DFT results

According to r2SCAN molecular dynamics, the recoil ejection of Br from the surface of hydrogen-terminated silicon (111) surface (one H per topmost atom) after replacing 7.8 hydrogen atoms per square nanometer with bromine (outermost Br atom with 1 Br-Si bond to the surface, recoil along the outward surface normal, 1.15 nm² cell, 0 K) (remark: this method missed its lab check on differences between elements' cohesive energies) has a threshold recoil energy of 4.58 eV and a ratio of the threshold recoil energy to the frozen-atom removal energy of 1.34.